Calculated properties

reaction WOF4(g) + 5 SiH2Cl2(g) → WSi2(s) + 2 SiF2(g) + SiO(g) + 10 HCl(g) by r2SCAN+rVV10//rev-vdW-DF2 (remark: this method missed its lab check, putting depositions too far uphill) -> ΔE_rxn (electronic) 9.09 eV, Gibbs reaction energy at 200 °C, all gases at 1 bar each 4.40 eV, Gibbs reaction energy at 300 °C, all gases at 1 bar each 3.49 eV, Gibbs reaction energy at 400 °C, all gases at 1 bar each 2.58 eV
amorphous HfO2 with 6.7 F per nm², reaction Hf* + 4 F* + SiBr4(g) → Hf vacancy + HfF3Br(g) + SiFBr3(g) at a top Hf atom (originally bonded to 5 F and 1 O), 1.19 nm² cell by HSE06-D3(BJ)//r2SCAN+rVV10 (remark: r2SCAN+rVV10 missed its lab check on which materials etch; one patch of a glass that a learned potential made; the surface is metastable, as it has a lower form) -> overall reaction energy, normalised to the number of atoms removed 3.68 eV
an O vacancy near the interface of amorphous Al2O3 on amorphous In3GaZn2O8, 0.6 Å into the amorphous In3GaZn2O8 from interface 2 by TASK (remark: one site in one model; a metastable level in HSE06; the glass itself may hold the carrier; the same calculation in HSE06 missed its lab check) -> Fermi level above the amorphous In3GaZn2O8 VBM at which charge states +1 and 0 have equal formation energy 1.15 eV
adsorbed Hf atom (Hf_ad) on free-standing monolayer 1T-SnS2 by HSE06 (remark: a charge is only barely stable) -> upper end of the range of stable charges 2 e, lowest thermodynamically stable charge state -2 e
SnNi2Y2 (Immm, No. 71), r²SCAN geometry, a < b < c setting by HSE06 + Boltzmann transport with a constant mean free path (remark: the same calculation in r2SCAN missed its lab check) -> 1/(e·abs(mean R_H)) at 295 K 2.70 ×10²² cm⁻³, Hall mobility per nanometre of carrier mean free path (T = 295 K) 1.28 cm² V⁻¹ s⁻¹
first transition state in the aqueous oxidation of the Ge-Si bond of Ge(OH)3-SiH3 (a cluster model of SiGe) by H2O2, 3 further explicit waters, etchant at 1 mol/L, multistep oxidation; at this point: Si-O forms and 2 H transfers by B3LYP-D4/C-PCM -> r(Ge–Si_leaving) 2.418 Å, imaginary frequency (absolute value) 309 1/cm
α-quartz SiO2, substitutional mercury impurity at the silicon site (Hg_Si), minimum-energy configuration at every charge state by r2SCAN (remark: a doubtful state; not checked against measurements) -> (0/−) acceptor level above the valence band 1.75 eV
AsEt3 adsorbed on bare Cu(111), associative (non-dissociative) adsorption at 0.67 nm⁻² by r2SCAN+rVV10 -> adsorbate charge state from Bader charge analysis (net charge, electron gain negative) 0.21 e, work function change upon adsorption -1.06 eV